Relaxed structures from a DFT study of interstitial N at the coincidence interface of C54 TiSi2(001) with N-terminated TiN(111)

They can include metastable forms and reference structures, such as a clean host or a free molecule. Learned potentials proposed many of the starting structures, and made any amorphous part.

A slab (N77Si80Ti97), relaxed in r2SCAN with the first 59 atoms held:
254
Lattice="11.873 4.1324 0 2.3153 12.3972 0 0 0 33.91" pbc="T T F"
Ti 6.746 12.921 12.448
Ti 1.578 0.713 12.522
Ti 6.043 2.951 12.542
Ti 7.681 5.336 12.515
Ti 4.798 5.538 12.549
Ti 12.162 7.48 12.549
Ti 9.275 7.725 12.517
Ti 6.421 7.929 12.505
Ti 3.5 8.15 12.505
Ti 7.993 10.312 12.549
Ti 5.175 10.5 12.481
Ti 3.167 3.127 12.57
Ti 10.599 5.1 12.567
Ti 1.856 5.755 12.616
Ti 10.864 10.109 12.579
Ti 2.295 10.737 12.608
Ti 12.488 12.507 12.615
Ti 9.603 12.75 12.583
Ti 11.27 15.127 12.567
N 4.554 2.164 13.589
N 1.678 2.338 13.645
N 10.671 6.753 13.614
N 7.794 7.007 13.595
N 2.052 7.411 13.627
N 6.182 4.607 13.705
N 6.521 9.55 13.667
N 10.901 11.841 13.749
N 5.36 12.186 13.702
N 9.073 4.479 13.825
N 9.327 9.389 13.814
N 3.772 9.729 13.78
N 8.017 12.063 13.768
N 2.46 12.357 13.805
N 9.78 14.42 13.758
N 12.162 9.112 13.855
N 12.675 14.261 13.866
N 3.288 4.793 14.218
N 4.884 7.175 14.187
Si 6.691 12.444 15.05
Si 4.202 8.616 15.145
Ti 4.228 11.303 15.128
Ti 9.151 11.1 15.164
Ti 4.386 2.995 15.349
Si 9.044 5.598 15.298
Si 4.327 5.831 15.348
Ti 6.818 7.095 15.321
Ti 11.35 15.359 15.311
Si 1.913 1.937 15.376
Si 6.701 4.378 15.406
Ti 11.506 7.205 15.37
Si 9.211 8.439 15.38
Si 6.61 9.917 15.395
Si 11.436 12.152 15.444
Si 13.279 13.705 15.445
Si 9.079 14.273 15.39
Si 11.72 4.642 15.452
Ti 1.909 7.104 15.523
Si 11.635 9.757 15.483
Si 2.072 4.324 15.581
N 0.057 0.026 6.519
N 4.558 2.206 6.512
N 1.672 2.425 6.52
N 9.057 4.37 6.523
N 6.173 4.59 6.523
N 3.288 4.813 6.53
N 10.67 6.77 6.522
N 7.788 6.981 6.512
N 4.901 7.196 6.518
N 2.019 7.417 6.542
N 12.283 9.168 6.538
N 9.408 9.379 6.518
N 6.522 9.591 6.504
N 3.632 9.807 6.517
N 11.026 11.769 6.539
N 8.145 11.99 6.509
N 5.254 12.208 6.5
N 12.634 14.158 6.536
N 9.763 14.379 6.526
Ti 3.053 1.476 7.331
Ti 12.047 5.822 7.35
Ti 9.166 6.039 7.343
Ti 6.284 6.261 7.342
Ti 7.903 8.651 7.332
Ti 5.017 8.867 7.333
Ti 9.516 11.044 7.347
Ti 6.636 11.263 7.318
Ti 3.754 11.476 7.332
Ti 8.251 13.658 7.337
Ti 7.55 3.651 7.351
Ti 4.666 3.869 7.351
Ti 1.787 4.086 7.361
Ti 3.4 6.478 7.363
Ti 10.783 8.431 7.354
Ti 2.137 9.083 7.37
Ti 12.395 10.826 7.383
Ti 11.133 13.433 7.368
Ti 12.748 15.825 7.355
N 1.56 0.751 8.874
N 6.064 2.924 8.875
N 3.172 3.152 8.88
N 10.56 5.099 8.886
N 7.687 5.311 8.879
N 4.787 5.532 8.894
N 1.904 5.752 8.906
N 12.167 7.501 8.886
N 9.288 7.712 8.881
N 6.401 7.917 8.867
N 3.519 8.138 8.886
N 10.9 10.106 8.91
N 8.029 10.32 8.868
N 5.136 10.54 8.858
N 2.256 10.748 8.89
N 12.513 12.495 8.912
N 9.646 12.714 8.892
N 6.759 12.938 8.865
N 11.266 15.103 8.9
Ti 4.561 2.233 10.019
Ti 1.672 2.425 10.043
Ti 9.066 4.371 10.035
Ti 10.676 6.762 10.038
Ti 7.778 6.968 10.024
Ti 4.897 7.191 10.023
Ti 9.405 9.376 10.03
Ti 6.517 9.589 10.017
Ti 3.637 9.8 10.036
Ti 8.146 11.988 10.008
Ti 5.249 12.2 9.985
Ti 9.764 14.391 10.037
Ti 6.175 4.596 10.07
Ti 3.294 4.816 10.069
Ti 2.022 7.402 10.095
Ti 12.289 9.164 10.065
Ti 11.026 11.773 10.091
Ti 2.378 12.409 10.06
Ti 12.65 14.152 10.068
N 6.644 11.252 11.228
N 3.059 1.486 11.259
N 7.57 3.651 11.299
N 4.665 3.881 11.309
N 1.793 4.089 11.32
N 12.067 5.813 11.29
N 9.186 6.041 11.294
N 6.273 6.253 11.291
N 3.397 6.466 11.327
N 10.784 8.451 11.299
N 7.893 8.651 11.267
N 5.026 8.847 11.256
N 2.134 9.08 11.328
N 9.499 11.059 11.322
N 3.772 11.46 11.295
N 11.129 13.45 11.332
N 8.259 13.67 11.264
N 12.772 15.82 11.328
N 12.388 10.828 11.353
Ti 3.092 9.138 17.375
Ti 7.896 9.146 17.429
Si 5.507 10.643 17.449
Si 3.064 11.859 17.444
Si 7.869 11.896 17.395
Ti 5.55 13.343 17.386
Ti 10.242 13.292 17.449
Ti 10.283 5.039 17.453
Ti 5.526 5.08 17.506
Si 3.238 6.421 17.548
Si 5.494 7.814 17.5
Si 10.288 10.516 17.52
Si 12.64 14.765 17.515
Si 0.87 2.348 17.606
Si 5.581 2.347 17.582
Si 7.847 3.646 17.555
Si 3.188 3.658 17.593
Si 7.985 6.447 17.561
Si 10.256 7.747 17.564
Ti 12.713 9.166 17.672
Si 12.58 11.839 17.699
Si 7.972 10.557 19.539
Si 5.472 11.924 19.542
Ti 0.806 0.861 19.629
Si 10.178 3.682 19.634
Si 10.324 6.444 19.626
Si 7.909 7.774 19.646
Ti 5.54 9.218 19.622
Si 3.197 10.558 19.552
Si 10.271 11.887 19.633
Ti 7.848 13.278 19.618
Si 3.206 2.288 19.726
Si 5.448 3.646 19.701
Ti 3.168 5.062 19.687
Ti 7.875 5.052 19.718
Si 5.533 6.527 19.672
Si 3.139 7.795 19.666
Ti 10.348 9.161 19.675
Ti 12.614 13.355 19.676
Si 10.249 14.708 19.672
Si 0.833 3.566 19.762
Si 12.779 10.585 19.787
Ti 6.77 11.194 21.64
Si 11.388 5.595 21.678
Si 2.124 8.763 21.693
Si 4.309 12.492 21.728
Si 9.057 12.56 21.732
Ti 13.769 15.417 21.691
Si 4.385 4.686 21.834
Si 6.646 5.851 21.825
Si 6.8 8.515 21.762
Si 11.583 8.528 21.784
Si 9.113 9.824 21.762
Si 4.322 9.969 21.766
Si 6.55 13.735 21.78
Ti 6.689 3.008 21.867
Si 9.106 4.369 21.855
Ti 9.155 7.07 21.862
Ti 11.503 11.245 21.856
Si 11.385 13.957 21.864
Si 2.016 5.494 21.96
Ti 4.327 7.279 22.005
Ti 1.985 2.858 22.064
Si 4.489 3.016 23.398
Si 1.939 7.369 23.514
Si 0.435 0.337 23.681
Si 11.281 7.04 23.685
Si 9.135 13.743 23.784
Si 6.897 4.683 23.851
Si 9.131 8.579 23.918
Si 7.019 9.837 23.867
Si 11.475 9.852 23.852
Ti 9.135 11.188 23.924
Si 13.527 14.443 23.918
Si 4.809 9.104 23.973
Ti 5.454 11.961 24.005
Si 11.403 12.612 24.047
Ti 11.117 15.337 24.028
Si 9.213 5.561 24.061
Ti 6.808 7.235 24.051
Ti 2.801 4.893 24.501
Si 3.021 2.211 25.158
N 12.644 9.439 25.179
Ti 3.685 7.471 25.396
Si 7.302 13.193 25.376
Ti 5.984 3.058 25.526
Si 5.284 5.505 25.485
Si 3.328 10.13 25.687
Ti 10.701 3.913 25.845
Si 3.712 12.589 25.823
Ti 10.927 8.611 25.865
Si 1.403 6.771 25.987
Si 7.163 11.007 26.046
Ti 9.799 12.813 26.041
Ti 12.769 13.427 26.035
Ti 7.851 5.156 26.144
Si 8.461 7.772 26.055
Si 10.216 6.291 26.483
Si 10.81 15.099 26.644
Si 9.239 10.273 26.666

A slab (N76Si80Ti97), relaxed in r2SCAN with the first 59 atoms held:
253
Lattice="11.873 4.1324 0 2.3153 12.3972 0 0 0 33.91" pbc="T T F"
Ti 6.746 12.921 12.448
Ti 1.578 0.713 12.522
Ti 6.043 2.951 12.542
Ti 7.681 5.336 12.515
Ti 4.798 5.538 12.549
Ti 12.162 7.48 12.549
Ti 9.275 7.725 12.517
Ti 6.421 7.929 12.505
Ti 3.5 8.15 12.505
Ti 7.993 10.312 12.549
Ti 5.175 10.5 12.481
Ti 3.167 3.127 12.57
Ti 10.599 5.1 12.567
Ti 1.856 5.755 12.616
Ti 10.864 10.109 12.579
Ti 2.295 10.737 12.608
Ti 12.488 12.507 12.615
Ti 9.603 12.75 12.583
Ti 11.27 15.127 12.567
N 4.554 2.164 13.589
N 1.678 2.338 13.645
N 10.671 6.753 13.614
N 7.794 7.007 13.595
N 2.052 7.411 13.627
N 6.182 4.607 13.705
N 6.521 9.55 13.667
N 10.901 11.841 13.749
N 5.36 12.186 13.702
N 9.073 4.479 13.825
N 9.327 9.389 13.814
N 3.772 9.729 13.78
N 8.017 12.063 13.768
N 2.46 12.357 13.805
N 9.78 14.42 13.758
N 12.162 9.112 13.855
N 12.675 14.261 13.866
N 3.288 4.793 14.218
N 4.884 7.175 14.187
Si 6.691 12.444 15.05
Si 4.202 8.616 15.145
Ti 4.228 11.303 15.128
Ti 9.151 11.1 15.164
Ti 4.386 2.995 15.349
Si 9.044 5.598 15.298
Si 4.327 5.831 15.348
Ti 6.818 7.095 15.321
Ti 11.35 15.359 15.311
Si 1.913 1.937 15.376
Si 6.701 4.378 15.406
Ti 11.506 7.205 15.37
Si 9.211 8.439 15.38
Si 6.61 9.917 15.395
Si 11.436 12.152 15.444
Si 13.279 13.705 15.445
Si 9.079 14.273 15.39
Si 11.72 4.642 15.452
Ti 1.909 7.104 15.523
Si 11.635 9.757 15.483
Si 2.072 4.324 15.581
N 0.057 0.026 6.519
N 4.558 2.206 6.512
N 1.672 2.425 6.52
N 9.057 4.37 6.523
N 6.173 4.591 6.523
N 3.288 4.813 6.53
N 10.67 6.77 6.522
N 7.788 6.981 6.512
N 4.901 7.196 6.518
N 2.019 7.417 6.542
N 12.283 9.168 6.538
N 9.409 9.379 6.518
N 6.522 9.592 6.504
N 3.632 9.807 6.517
N 11.026 11.769 6.539
N 8.145 11.99 6.509
N 5.254 12.208 6.5
N 12.634 14.158 6.536
N 9.763 14.379 6.526
Ti 3.053 1.476 7.331
Ti 12.047 5.822 7.35
Ti 9.166 6.039 7.343
Ti 6.284 6.261 7.342
Ti 7.903 8.651 7.332
Ti 5.017 8.867 7.333
Ti 9.516 11.044 7.348
Ti 6.636 11.263 7.317
Ti 3.754 11.476 7.332
Ti 8.251 13.658 7.337
Ti 7.55 3.651 7.351
Ti 4.666 3.869 7.351
Ti 1.787 4.086 7.361
Ti 3.4 6.478 7.363
Ti 10.783 8.431 7.354
Ti 2.137 9.083 7.37
Ti 12.395 10.826 7.383
Ti 11.133 13.433 7.368
Ti 12.748 15.825 7.355
N 1.56 0.751 8.874
N 6.064 2.924 8.875
N 3.172 3.152 8.88
N 10.56 5.099 8.886
N 7.686 5.311 8.879
N 4.786 5.532 8.894
N 1.904 5.752 8.906
N 12.167 7.501 8.886
N 9.288 7.712 8.881
N 6.401 7.917 8.867
N 3.519 8.138 8.886
N 10.9 10.106 8.91
N 8.028 10.32 8.868
N 5.136 10.54 8.858
N 2.256 10.748 8.89
N 12.513 12.495 8.912
N 9.646 12.714 8.892
N 6.759 12.938 8.865
N 11.265 15.103 8.901
Ti 4.561 2.233 10.019
Ti 1.671 2.425 10.043
Ti 9.066 4.371 10.035
Ti 10.676 6.762 10.038
Ti 7.778 6.968 10.024
Ti 4.897 7.192 10.023
Ti 9.405 9.376 10.03
Ti 6.518 9.589 10.017
Ti 3.637 9.8 10.036
Ti 8.146 11.987 10.008
Ti 5.249 12.2 9.985
Ti 9.763 14.391 10.037
Ti 6.174 4.596 10.07
Ti 3.294 4.816 10.069
Ti 2.022 7.401 10.095
Ti 12.289 9.164 10.064
Ti 11.026 11.773 10.091
Ti 2.378 12.409 10.059
Ti 12.65 14.152 10.068
N 6.644 11.252 11.228
N 3.059 1.486 11.259
N 7.57 3.651 11.299
N 4.665 3.881 11.309
N 1.793 4.089 11.32
N 12.067 5.813 11.29
N 9.186 6.041 11.294
N 6.273 6.253 11.291
N 3.397 6.466 11.327
N 10.784 8.451 11.298
N 7.893 8.651 11.267
N 5.026 8.847 11.256
N 2.135 9.081 11.327
N 9.498 11.059 11.322
N 3.772 11.46 11.295
N 11.129 13.45 11.332
N 8.259 13.67 11.264
N 12.772 15.82 11.328
N 12.388 10.828 11.353
Ti 3.092 9.138 17.377
Ti 7.896 9.144 17.427
Si 5.5 10.637 17.448
Si 7.867 11.894 17.38
Ti 5.551 13.341 17.384
Ti 10.244 13.3 17.437
Ti 10.288 5.041 17.463
Ti 5.527 5.085 17.509
Si 5.494 7.814 17.505
Si 10.285 10.516 17.506
Si 3.062 11.861 17.458
Si 12.645 14.768 17.519
Si 0.873 2.342 17.614
Si 5.583 2.353 17.57
Si 3.188 3.659 17.588
Si 7.851 3.658 17.554
Si 3.238 6.425 17.553
Si 7.986 6.45 17.568
Si 10.255 7.729 17.573
Ti 12.713 9.16 17.666
Si 12.582 11.839 17.696
Si 7.961 10.561 19.526
Si 5.463 11.919 19.536
Si 10.191 3.686 19.649
Ti 5.534 9.213 19.632
Si 3.193 10.541 19.573
Si 10.251 11.901 19.604
Ti 7.845 13.279 19.587
Ti 0.807 0.864 19.659
Si 3.202 2.294 19.713
Si 5.455 3.64 19.694
Ti 3.183 5.057 19.685
Ti 7.887 5.059 19.724
Si 10.351 6.437 19.665
Si 5.535 6.53 19.688
Si 3.141 7.795 19.681
Si 7.914 7.778 19.654
Ti 10.339 9.171 19.655
Ti 12.616 13.35 19.676
Si 10.252 14.718 19.656
Si 0.821 3.566 19.771
Si 12.784 10.573 19.77
Ti 6.765 11.185 21.625
Si 2.077 8.696 21.729
Si 4.31 12.445 21.737
Si 9.044 12.592 21.706
Si 6.541 13.709 21.726
Ti 13.761 15.376 21.713
Si 11.455 5.6 21.792
Si 6.665 5.867 21.834
Si 6.786 8.512 21.771
Si 11.569 8.627 21.763
Si 9.105 9.841 21.752
Si 4.308 9.923 21.805
Ti 11.474 11.281 21.795
Si 11.376 13.984 21.84
Ti 6.715 3.04 21.854
Si 9.135 4.401 21.858
Si 4.422 4.66 21.855
Si 2.034 5.427 21.925
Ti 9.181 7.111 21.878
Ti 4.299 7.228 22.047
Ti 1.998 2.833 22.078
Si 4.565 2.92 23.364
Si 1.84 7.187 23.544
Si 0.488 0.174 23.708
Si 11.328 7.249 23.696
Si 9.117 13.789 23.773
Si 6.936 4.73 23.874
Si 6.951 9.846 23.851
Si 11.444 10.063 23.88
Ti 9.034 11.241 23.897
Si 13.502 14.362 23.943
Si 9.279 5.596 24.048
Si 9.117 8.645 23.957
Si 4.754 9.06 24.03
Ti 5.526 12.053 23.992
Si 11.341 12.669 23.965
Ti 11.128 15.363 24.022
Ti 6.868 7.266 24.072
Ti 3.073 4.799 24.385
Si 3.05 2.239 25.112
Ti 3.569 7.397 25.406
Si 7.343 13.238 25.412
Ti 6.021 3.105 25.528
Si 5.376 5.571 25.551
Ti 11.018 8.809 25.848
Si 3.202 10.016 25.797
Si 3.743 12.465 25.832
Ti 10.746 3.837 25.851
Si 1.302 6.303 25.85
Si 7.082 11.047 26.033
Ti 9.821 12.782 26.011
Ti 12.706 13.234 26.01
Si 8.542 7.765 26.117
Ti 7.967 5.169 26.16
Si 10.404 6.337 26.31
Si 9.119 10.249 26.641
Si 10.834 15.068 26.639

A slab (N77Si80Ti97), relaxed in r2SCAN with the first 59 atoms held:
254
Lattice="11.873 4.1324 0 2.3153 12.3972 0 0 0 33.91" pbc="T T F"
Ti 6.746 12.921 12.448
Ti 1.578 0.713 12.522
Ti 6.043 2.951 12.542
Ti 7.681 5.336 12.515
Ti 4.798 5.538 12.549
Ti 12.162 7.48 12.549
Ti 9.275 7.725 12.517
Ti 6.421 7.929 12.505
Ti 3.5 8.15 12.505
Ti 7.993 10.312 12.549
Ti 5.175 10.5 12.481
Ti 3.167 3.127 12.57
Ti 10.599 5.1 12.567
Ti 1.856 5.755 12.616
Ti 10.864 10.109 12.579
Ti 2.295 10.737 12.608
Ti 12.488 12.507 12.615
Ti 9.603 12.75 12.583
Ti 11.27 15.127 12.567
N 4.554 2.164 13.589
N 1.678 2.338 13.645
N 10.671 6.753 13.614
N 7.794 7.007 13.595
N 2.052 7.411 13.627
N 6.182 4.607 13.705
N 6.521 9.55 13.667
N 10.901 11.841 13.749
N 5.36 12.186 13.702
N 9.073 4.479 13.825
N 9.327 9.389 13.814
N 3.772 9.729 13.78
N 8.017 12.063 13.768
N 2.46 12.357 13.805
N 9.78 14.42 13.758
N 12.162 9.112 13.855
N 12.675 14.261 13.866
N 3.288 4.793 14.218
N 4.884 7.175 14.187
Si 6.691 12.444 15.05
Si 4.202 8.616 15.145
Ti 4.228 11.303 15.128
Ti 9.151 11.1 15.164
Ti 4.386 2.995 15.349
Si 9.044 5.598 15.298
Si 4.327 5.831 15.348
Ti 6.818 7.095 15.321
Ti 11.35 15.359 15.311
Si 1.913 1.937 15.376
Si 6.701 4.378 15.406
Ti 11.506 7.205 15.37
Si 9.211 8.439 15.38
Si 6.61 9.917 15.395
Si 11.436 12.152 15.444
Si 13.279 13.705 15.445
Si 9.079 14.273 15.39
Si 11.72 4.642 15.452
Ti 1.909 7.104 15.523
Si 11.635 9.757 15.483
Si 2.072 4.324 15.581
N 8.157 11.993 4.295
N 8.125 11.991 5.388
N 0.062 0.023 6.506
N 1.691 2.411 6.521
N 9.058 4.37 6.508
N 6.176 4.59 6.511
N 3.292 4.809 6.515
N 10.674 6.771 6.508
N 7.794 7.002 6.513
N 4.907 7.2 6.502
N 2.02 7.42 6.524
N 12.285 9.166 6.525
N 6.543 9.659 6.544
N 3.635 9.809 6.504
N 5.321 12.181 6.543
N 12.618 14.151 6.534
N 4.61 2.159 6.557
N 9.405 9.449 6.562
N 10.962 11.751 6.576
N 9.708 14.337 6.564
Ti 7.559 3.663 7.343
Ti 4.665 3.884 7.348
Ti 12.054 5.819 7.347
Ti 9.17 6.043 7.34
Ti 6.292 6.266 7.338
Ti 10.794 8.419 7.349
Ti 5.01 8.859 7.327
Ti 3.744 11.474 7.329
Ti 3.066 1.469 7.358
Ti 1.792 4.079 7.359
Ti 3.403 6.478 7.354
Ti 7.907 8.664 7.356
Ti 2.133 9.085 7.366
Ti 12.415 10.822 7.373
Ti 11.124 13.427 7.387
Ti 12.748 15.823 7.352
Ti 6.534 11.211 7.543
Ti 9.627 10.972 7.583
Ti 8.263 13.78 7.567
N 6.064 2.914 8.845
N 5.147 10.543 8.822
N 1.563 0.755 8.868
N 3.169 3.152 8.873
N 10.561 5.099 8.869
N 7.684 5.302 8.857
N 4.788 5.524 8.87
N 1.899 5.759 8.881
N 12.159 7.508 8.863
N 9.283 7.711 8.875
N 6.405 7.914 8.859
N 3.529 8.14 8.861
N 10.892 10.114 8.873
N 8.028 10.338 8.864
N 2.267 10.752 8.866
N 12.516 12.498 8.902
N 9.633 12.707 8.887
N 6.774 12.926 8.862
N 11.269 15.1 8.893
Ti 1.664 2.434 10.04
Ti 9.072 4.367 10.035
Ti 10.672 6.763 10.038
Ti 7.778 6.957 10.02
Ti 4.897 7.186 10.021
Ti 6.536 9.572 10.049
Ti 3.66 9.813 10.026
Ti 5.245 12.226 10.031
Ti 4.538 2.227 10.059
Ti 6.173 4.578 10.058
Ti 3.286 4.819 10.069
Ti 2.03 7.406 10.09
Ti 12.275 9.174 10.059
Ti 9.385 9.363 10.073
Ti 11.032 11.796 10.122
Ti 8.146 11.988 10.062
Ti 2.38 12.414 10.058
Ti 12.66 14.156 10.063
Ti 9.787 14.379 10.077
N 6.64 11.249 11.24
N 3.047 1.495 11.273
N 7.574 3.654 11.301
N 4.662 3.888 11.312
N 1.786 4.096 11.313
N 12.064 5.815 11.286
N 9.187 6.037 11.291
N 6.271 6.241 11.284
N 3.398 6.468 11.319
N 10.788 8.45 11.3
N 7.889 8.638 11.281
N 5.022 8.84 11.258
N 2.145 9.084 11.32
N 9.502 11.057 11.333
N 3.768 11.457 11.298
N 11.144 13.456 11.347
N 8.26 13.675 11.275
N 12.775 15.821 11.323
N 12.395 10.83 11.354
Ti 3.097 9.142 17.375
Ti 7.9 9.151 17.428
Si 3.057 11.846 17.445
Si 7.863 11.905 17.403
Ti 5.545 13.338 17.391
Ti 10.284 5.034 17.461
Ti 5.527 5.076 17.514
Si 3.235 6.416 17.536
Si 5.498 7.81 17.505
Si 10.284 10.532 17.512
Si 5.513 10.642 17.458
Ti 10.243 13.297 17.457
Si 12.648 14.77 17.521
Si 5.585 2.343 17.597
Si 0.863 2.352 17.589
Si 3.188 3.648 17.584
Si 7.85 3.643 17.567
Si 7.984 6.449 17.564
Si 10.254 7.731 17.559
Ti 12.716 9.176 17.662
Si 12.586 11.851 17.696
Si 7.965 10.561 19.541
Ti 0.792 0.862 19.602
Si 3.186 7.775 19.623
Si 7.879 7.784 19.637
Ti 5.539 9.217 19.632
Ti 10.323 9.165 19.632
Si 3.193 10.55 19.583
Si 5.465 11.927 19.56
Si 10.265 11.896 19.645
Ti 7.85 13.281 19.65
Si 3.21 2.284 19.718
Si 0.83 3.572 19.73
Si 5.449 3.634 19.729
Si 10.184 3.672 19.656
Ti 3.186 5.046 19.663
Ti 7.881 5.056 19.727
Si 10.332 6.42 19.651
Si 5.539 6.512 19.692
Ti 12.62 13.355 19.673
Si 10.227 14.717 19.696
Si 12.759 10.596 19.779
Si 2.143 8.649 21.627
Si 11.39 5.482 21.707
Si 11.559 8.603 21.697
Si 9.122 9.829 21.742
Ti 6.794 11.222 21.653
Si 4.277 12.537 21.676
Ti 13.774 15.336 21.743
Si 2.018 5.437 21.842
Si 6.638 5.843 21.84
Ti 9.11 7.096 21.792
Si 6.808 8.581 21.789
Si 4.355 9.985 21.812
Si 9.095 12.6 21.772
Si 6.516 13.739 21.82
Ti 6.661 3.017 21.923
Si 9.09 4.397 21.88
Si 4.357 4.587 21.903
Ti 11.498 11.249 21.886
Si 11.388 14.007 21.852
Ti 1.941 2.843 21.997
Ti 4.329 7.23 21.993
Si 11.291 7.05 23.478
Si 1.827 7.167 23.453
Si 4.273 2.855 23.565
Si 6.794 4.722 23.901
Si 9.178 8.555 23.882
Si 11.743 9.712 23.942
Si 1.977 9.759 23.853
Si 7.12 9.981 23.891
Ti 9.418 11.179 23.905
Ti 5.244 12.077 23.931
Si 9.198 13.745 23.861
Si 9.034 5.723 24.034
Ti 6.798 7.333 24.028
Ti 11.311 15.391 24.041
Si 4.88 9.216 24.063
Si 11.571 12.787 24.078
Si 13.839 16.307 24.086
Ti 2.845 4.915 24.253
Si 1.554 2.696 24.664
Ti 3.233 7.84 25.392
Si 7.49 12.854 25.436
Ti 5.935 3.073 25.486
Si 5.065 5.683 25.454
Si 3.57 10.438 25.637
Si 1.101 0.508 25.82
Ti 11.039 8.154 25.787
Ti 10.345 4.889 26.136
Si 8.289 8.26 26.093
Ti 10.132 13.074 26.134
Ti 12.857 14.379 26.112
Ti 7.609 5.578 26.159
Si 10.783 10.552 26.345
Si 8.422 10.787 26.362
Si 12.646 11.969 26.428
Si 8.353 3.184 26.648
Si 9.559 6.862 27.413
